First-principles data

Task: estimate the TASK result for N on O's site with added H near the interface of amorphous SiO2 on amorphous InGaZnO4 (1.3 Å into the amorphous SiO2 from interface 1) (remark: one site in one model; shallow levels aren't counted).
Answer: stable charge across the gap of amorphous InGaZnO4 0.00 e